compound & space group & case & method & remark & result & measured \\
\hline
Mn2AlSb(100) surface & P21 & thickness t = 4.9 Å & MACE-MPA-0 (machine-learned potential) & - & specific surface energy 0.76 J m⁻² & - \\
tungsten monocarbide (WC) & Fm-3m & - & DFT (PBEsol) & - & bulk modulus B_0 392 GPa & WC (hexagonal, P-6m2): bulk modulus 439 GPa \\
In4Al3GaS3Se5 & Pm & - & DFT-LDA & - & V/N 25.0 A^3/atom & - \\
InBP2(11-20) surface & R3m & thickness t = 5.4 Å & r2SCAN+rVV10 & - & IP 4.32 eV & - \\
ScZn12 & C2/m & neutral V(Zn) (14-fold site), 26-atom simulation cell, Zn-rich chemical potentials & r2SCAN meta-GGA & doubtful: it includes the strain energy of another functional's geometry & ΔE_f 0.83 eV & - \\
ScTiN2 & Pmmn & neutral V(N) (next to 2 Sc and 4 Ti), 32-atom supercell & DFT (PBE) & - & average outward breathing displacement of the defect's nearest neighbours 0.101 Å; maximum atomic displacement in the host lattice 0.145 Å & - \\
Sc3In4GaBAl3N12 & P3 & - & DFT (PBEsol) & - & hole effective mass (harmonic mean over directions) 0.735 m0; G_Hill 67.90 GPa; Young's modulus E in the Hill approximation 179.1 GPa; highest Γ-point phonon frequency of the simulation cell 767.8 1/cm; mixing energy relative to Sc3Ga5BAl3N12 and Sc3In5BAl3N12 in the P31m structure -6.497 meV atom⁻¹; Poisson's ratio (Voigt–Reuss–Hill average) 0.319 & - \\
MnP-type PdSi & Pnma & (001) surface, 9.3 Å film & WC & - & specific surface energy 1.88 J m⁻² & - \\
BaSrTi2O6 & Pm & As substituting for O (site 4 of 4), 1 in 18 & DFT (PBE) & doubtful: the moment doesn't fit the electron count, so bands are partly filled on this k-mesh & calculated widest gap in the density of states around E_F 0.280 eV; calculated electronic gap between occupied and empty levels 0.000 eV & Ba0.5Sr0.5TiO3 (alloy, Pm-3m): optical gap 3.2 eV (film, spin-coated at 8000 rpm on Si(100), annealed 850 C, reflectance Tauc plot) \\
niobium disulphide (NbS2) & P42/mnm & - & DFT-LDA & doubtful: it includes the strain energy of another functional's geometry & formation enthalpy -1.09 eV per atom & NbS2 (phase not stated): formation enthalpy -356 kJ/mol (298.15 K) \\
YCI & C2/m & neutral V(Y), 24-site supercell, all Δμ = 0 relative to the elemental phases & PET-OMAD-S (machine-learned potential) & doubtful: it includes the strain energy of another functional's geometry & ΔE_f 4.53 eV & - \\
α-tungstic oxide & P4/nmm & - & r2SCAN meta-GGA & - & formation enthalpy -2.30 eV per atom & WO3 (distorted ReO3 type): formation enthalpy -200 kcal/mol (298 K) \\
Ca3Pb & Pm-3m & - & DFT (PBE) & - & V/N 32.8 A^3/atom & - \\
VNbCN & P3m1 & (11-20) surface, 8.7 Å film & DFT (PBEsol) & - & average nearest-neighbor distance 2.020 Å; distance between the top and bottom atomic planes of the slab 7.226 Å; minimum distance between any two atoms 1.877 Å & - \\
Ga4Al2P5N & C2 & neutral Ga(i), 36-atom supercell & DFT (PBEsol) & - & calculated electronic gap between occupied and empty levels 0.000 eV & - \\
AlCu3 & - & (111) film, about 8 Å thick, with iron in place of the outermost aluminum & DFT (PBE) & - & average nearest-neighbor distance 2.572 Å; thickness excluding van der Waals radii 6.310 Å; d_NN between a substituted site and the rest of the film 2.579 Å & - \\
GeSi2C2Sn & P3m1 & (11-20) surface, 5.2 Å film & DFT (PBE) & doubtful: it includes the strain energy of another functional's geometry & specific surface energy 0.95 J m⁻² & - \\
In2SeS & R3m & sheet, 2 layers & BLYP+D3(BJ) & doubtful & EA 4.80 eV & - \\
chromium oxide bromide (CrOBr) & - & sheet & DFT (PBEsol) & - & largest atomic spin magnetic moment 2.715 μB & - \\
PdTaNbSe6 & Cm & sheet, 2 ML & rev-vdW-DF2 & - & electronic DOS in a window of about ±0.2 eV centered on the Fermi energy 0.163 states/eV per atom & - \\
AlBN2 & Pmc21 & (010) surface, 5.0 Å film & DFT (PBEsol) & - & IP 5.22 eV & - \\
α-lithium gallium oxide(11-20) surface & - & thickness t = 8.7 Å & HSE06@PBE & - & EA 2.99 eV & - \\
InGaAlSb3(100) surface & Imm2 & thickness t = 8.9 Å & r2SCAN+SOC & doubtful: it includes the strain energy of another functional's geometry & specific surface energy 0.52 J m⁻² & - \\
Ga2AlAsSb2 & Imm2 & - & PET-MAD-S 1.6+D3(BJ) (machine-learned potential) & - & softest optical mode frequency at q = 0 (negative if unstable) 60.03 1/cm & - \\
MgInAlO4(11-20) surface & R3m & thickness t = 4.9 Å & DFT (PBE) & - & EA 3.75 eV & - \\
InAlP2(11-20) surface & R3m & thickness t = 4.0 Å & DFT-LDA & - & EA 3.96 eV & - \\
ruthenium tribromide (RuBr3) & P63/mcm & neutral V(Ru), +1.2% biaxial (0001) strain, 24-atom supercell, Br-rich conditions & rev-vdW-DF2 & - & ΔE_f -0.93 eV & - \\
scandium orthoaluminate (ScAlO3) & R3c & (11-20)-oriented surface, thickness t = 10.2 Å & r2SCAN0 & - & IP 8.39 eV & - \\
InGaAlP3 & Cm & - & SevenNet-0+D3(BJ) (machine-learned potential) & without LO-TO splitting & highest Γ-point phonon frequency 405 1/cm & - \\
RbSrCO3F(11-20) surface & P-6m2 & thickness t = 13.2 Å & DFT (PBEsol) & - & IP 5.37 eV & - \\
GeSi3C3Sn & P3m1 & neutral Si(Sn), 32-atom supercell & DFT (PBEsol) & doubtful & electronic DOS in a window of about ±0.4 eV centered on the Fermi energy 0.171 states/eV per atom & - \\
In2Te2S(010) surface & Cm & thickness t = 8.5 Å & MACE-MPA-0 (machine-learned potential) & - & specific surface energy 0.15 J m⁻² & - \\